When Mg4Mn5(AsO4)6 in P21/c (element: Mg) is calculated with r²SCAN+U, the calculated energy gap E_g of the framework with all Mg atoms removed is 0.88 eV.